With DFT-r2SCAN, we obtain for MnPd4I [I4/mmm] (remark: the magnetic order is undecided) a largest atomic magnetic moment of 4.13 Bohr magnetons, a spontaneous magnetization of 0.51 T, a magnitude of the spin polarisation P at the Fermi energy of 27 % and an E(lowest non-FM order) − E(FM) of 2 meV per magnetic atom.

Calculations on Pr3Nd2Ge3 [P63/mcm] with DFT-r2SCAN yield a formation enthalpy of -0.8 eV per atom.

With DFT-PBEsol, we obtain for rhombohedral RbNbO<sub>3</sub> [R3m] a formation enthalpy of -2.5 eV per atom.

With DFT-r2SCAN, we obtain for trigonal Gd<sub>17</sub>Bi<sub>7</sub>O<sub>36</sub> [P3m1] (remark: the magnetic order is undecided) a net magnetic moment μ of 0.1 μB per atom.

With DFT-HSE06, we obtain for orthorhombic ZrSn<sub>2</sub> [Cmcm] a net magnetic moment μ of 0.0 μB per atom.

Calculations on LiCuAl2Te4 [I-4] with r2SCAN+rVV10 yield a formation enthalpy of -0.6 eV per atom.

With DFT-r2SCAN, we obtain for triclinic Cu<sub>2</sub>Te<sub>2</sub>Se [P-1] a shear modulus μ of 17 GPa and a Young's modulus of elasticity of 44 GPa.

Calculations on monoclinic Ga<sub>2</sub>Si<sub>2</sub>O<sub>7</sub> [C2/m] with DD-r2SCANH with spin-orbit coupling yield an E<sub>g</sub>^dir − E<sub>g</sub> (DD-r2SCANH) of 0.00 eV.

With DFT-r2SCAN, we obtain for monoclinic Be<sub>2</sub>GaSi<sub>2</sub>N<sub>5</sub> [P2<sub>1</sub>] a shear modulus μ of 165 GPa and a Young's modulus of elasticity of 398 GPa.

With DFT-r2SCAN, we obtain for orthorhombic ScGaSiO<sub>5</sub> [Pnma] a net magnetic moment μ of 0.0 μB per atom.

With DFT-r2SCAN, we obtain for triclinic Ni<sub>7</sub>RhAs<sub>7</sub>Se<sub>8</sub>S [P1] a formation enthalpy of -0.3 eV per atom.

Calculations on a helium interstitial in orthorhombic Hf<sub>4</sub>SiC<sub>2</sub> [Cmcm] with DFT-r2SCAN (remark: in a cell of 28 atoms) yield an interstitial helium binding energy of -2.85 eV and a V(host + one He atom) − V(host) of 2.6 Å3.

Calculations on a silicon substitutional on gallium in alpha-LiGaO<sub>2</sub> with a hydrogen-like model (on r2SCAN's band mass) (remark: a hydrogen-like estimate) yield a donor level below the CBM (HSE06) of 0.03 eV and a HSE06 depth of the defect's deepest level from the nearer band edge of 0.03 eV.

With DFT-r2SCAN, we obtain for monoclinic Zn<sub>2</sub>Sn<sub>2</sub>As<sub>3</sub>N [C2] a shear modulus μ of 40 GPa and a Young's modulus of elasticity of 101 GPa.

With DFT-r2SCAN, we obtain for orthorhombic MgSiN<sub>2</sub> [Pna2<sub>1</sub>] an ion-clamped dielectric constant (r²SCAN) of 4.07.

With DFT-r2SCAN, we obtain for HfTi2O6 [P-31m] a K<sub>0</sub> of 230 GPa.

Calculations on orthorhombic Mg<sub>3</sub>Mn<sub>2</sub>Te<sub>5</sub> [Imm2] with DFT-r2SCAN yield a K<sub>0</sub> of 39 GPa.

Calculations on triclinic Na<sub>8</sub>Au<sub>2</sub>Te<sub>5</sub>Cl<sub>30</sub> [P-1] with r2SCAN+rVV10 yield a formation enthalpy of -1.2 eV per atom.

With DFT-r2SCAN, we obtain for monoclinic Ba<sub>4</sub>Cu<sub>5</sub>Ag [P2<sub>1</sub>/m] a formation enthalpy of 0.0 eV per atom.

Calculations on InAl3Sb4 [Pmn21] with r2SCAN+rVV10 yield a shear modulus μ of 29 GPa and a Young's modulus of elasticity of 75 GPa.

Calculations on TiSn2O6 [Pbcn] with r2SCAN+rVV10 yield a calculated bandgap of 3.3 eV.

Calculations on Al2 Co1 Ru2 Ti1 [#156] with DFT-r2SCAN yield a formation enthalpy of -0.7 eV per atom.

Calculations on tetragonal La<sub>4</sub>Ru [I4<sub>1</sub>/amd] with DFT-r2SCAN yield a crystallographic density D<sub>x</sub> of 6.30 g/cm3, an energy relative to competing phases of -44 meV/atom, an atomisation energy per atom of 4.65 eV per atom and a density of states at the Fermi energy of 1.03 per eV per atom.

With DFT-r2SCAN, we obtain for the (210) surface of CuBe2 [Fd-3m] a specific surface energy of 2.6 J m-2.

Calculations on rhombohedral TiNb<sub>15</sub>Co<sub>16</sub>Ge<sub>12</sub>Si<sub>4</sub> [R3m] with DFT-r2SCAN yield a shear modulus μ of 104 GPa and a Young's modulus of elasticity of 264 GPa.

With the study of adsorption in HSE06 (starting from r2SCAN's structures), we obtain for the orthorhombic NiCu<sub>2</sub>(1 0 1) surface [Immm] a hybrid-DFT (HSE06) adsorption energy for *H of -0.48 eV.

With DFT-r2SCAN, we obtain for the tetragonal NaTa<sub>6</sub>C<sub>6</sub>(0 0 1) surface [I4/mmm] a specific surface energy of 0.5 J m-2.

With DFT-r2SCAN, we obtain for the rhombohedral LiBaLaMoO<sub>6</sub>(11-20) surface [R3] a specific surface energy of 0.8 J m-2.

Calculations on ZnB2O4 [R-3] with DFT-r2SCAN yield an E<sub>ST</sub> (hole) of 0.87 eV and a STH level depth of 2.31 eV.

Calculations on Bi12Se19 [R-3m] with r2SCAN+rVV10 yield a net magnetic moment μ of 0.0 μB per atom.

With r2SCAN+rVV10, we obtain for monoclinic ZnCrP<sub>2</sub>S<sub>6</sub> [P2<sub>1</sub>] an atomic volume of 20 Å3/atom.

Calculations on the (010) surface of Pb2HfO6 [Pbcn] with DFT-r2SCAN yield a specific surface energy of 1.2 J m-2.